First-principles data

- Ca6Au5In (space group Cmmm): r²SCAN interband part of Im ε(ω) at a photon energy of 0.5 eV 99, interband part of Im ε(ω) at a photon energy of 0.75 eV 40, interband part of Im ε(ω) at a photon energy of 1 eV 16, interband part of Im ε(ω) at a photon energy of 1.25 eV 8.4, interband part of Im ε(ω) at a photon energy of 1.5 eV 5.7, interband part of Im ε(ω) at a photon energy of 2 eV 3.9
- LuIrSn (space group P-62m): r²SCAN interband part of Im ε(ω) at a photon energy of 0.5 eV 54, interband part of Im ε(ω) at a photon energy of 0.75 eV 29, interband part of Im ε(ω) at a photon energy of 1 eV 16, interband part of Im ε(ω) at a photon energy of 1.25 eV 14, interband part of Im ε(ω) at a photon energy of 1.5 eV 15, interband part of Im ε(ω) at a photon energy of 2 eV 9.8
- Y3Mg3PdCuZn (space group P-6): r²SCAN interband part of Im ε(ω) at a photon energy of 3 eV 7.3, interband part of Im ε(ω) at a photon energy of 5 eV 6.5
- Y4Cu3O4S4 (space group I-42m): r²SCAN interband part of Im ε(ω) at a photon energy of 0.5 eV 5.6, interband part of Im ε(ω) at a photon energy of 0.75 eV 0.29, interband part of Im ε(ω) at a photon energy of 1 eV 0.52, interband part of Im ε(ω) at a photon energy of 1.25 eV 0.49, interband part of Im ε(ω) at a photon energy of 1.5 eV 0.79, interband part of Im ε(ω) at a photon energy of 2 eV 2.1
- Ba8Au2In3 (space group Cmmm): r²SCAN interband part of Im ε(ω) at a photon energy of 0.5 eV 53, interband part of Im ε(ω) at a photon energy of 0.75 eV 35, interband part of Im ε(ω) at a photon energy of 1 eV 22, interband part of Im ε(ω) at a photon energy of 1.25 eV 17, interband part of Im ε(ω) at a photon energy of 1.5 eV 16, interband part of Im ε(ω) at a photon energy of 2 eV 12
- CaV2As2 (space group I4/mmm): r²SCAN interband part of Im ε(ω) at a photon energy of 0.5 eV 19, interband part of Im ε(ω) at a photon energy of 0.75 eV 15, interband part of Im ε(ω) at a photon energy of 1 eV 24, interband part of Im ε(ω) at a photon energy of 1.25 eV 15, interband part of Im ε(ω) at a photon energy of 1.5 eV 13, interband part of Im ε(ω) at a photon energy of 2 eV 13
- Ca3Rh7Zn2 (space group R-3m): r²SCAN interband part of Im ε(ω) at a photon energy of 3 eV 10, interband part of Im ε(ω) at a photon energy of 5 eV 5.3
- TaNbZn (space group Cmmm): r²SCAN interband part of Im ε(ω) at a photon energy of 3 eV 21, interband part of Im ε(ω) at a photon energy of 5 eV 9.0
- LaScPd2Si2 (space group P-3m1): r²SCAN interband part of Im ε(ω) at a photon energy of 3 eV 12, interband part of Im ε(ω) at a photon energy of 5 eV 9.4
- La6P2Se3S (space group C2/m): r2SCAN+rVV10 interband part of Im ε(ω) at a photon energy of 3 eV 4.1, interband part of Im ε(ω) at a photon energy of 5 eV 6.8
- Y3Rh2Sn7 (space group Cmmm): r²SCAN interband part of Im ε(ω) at a photon energy of 3 eV 14, interband part of Im ε(ω) at a photon energy of 5 eV 8.8
- Pt2AgAu (space group C2/m): r²SCAN interband part of Im ε(ω) at a photon energy of 0.5 eV 64, interband part of Im ε(ω) at a photon energy of 0.75 eV 40, interband part of Im ε(ω) at a photon energy of 1 eV 29, interband part of Im ε(ω) at a photon energy of 1.25 eV 22, interband part of Im ε(ω) at a photon energy of 1.5 eV 18, interband part of Im ε(ω) at a photon energy of 2 eV 14
- ScHfZnIn (space group P4mm): r²SCAN interband part of Im ε(ω) at a photon energy of 3 eV 14, interband part of Im ε(ω) at a photon energy of 5 eV 9.8
- YIrSn (space group P-62m): r²SCAN interband part of Im ε(ω) at a photon energy of 3 eV 17, interband part of Im ε(ω) at a photon energy of 5 eV 11
- umangite (Cu3Se2): r²SCAN interband part of Im ε(ω) at a photon energy of 3 eV 4.6, interband part of Im ε(ω) at a photon energy of 5 eV 7.7
- Au3AlSn (space group C2/m): r²SCAN interband part of Im ε(ω) at a photon energy of 3 eV 8.4, interband part of Im ε(ω) at a photon energy of 5 eV 4.3